DFT results

r2SCAN+rVV10 gives GaTeSe$_{2}$ (P1) a calculated least direct gap with spin-orbit coupling of 1.11 eV.
r2SCAN predicts that CoGeTe (Pbca) has a calculated least direct gap with spin-orbit coupling of 0.31 eV. Experiment gives it a band gap of 0.6 eV (orthorhombic, approximate).
r2SCAN+rVV10 predicts that K$_{2}$AgSbS$_{4}$ (Pnn2) has a calculated least direct gap with spin-orbit coupling of 1.51 eV.
r2SCAN+rVV10 gives Cs$_{2}$TiIBr$_{5}$ (I4mm) a calculated least direct gap with spin-orbit coupling of 1.15 eV.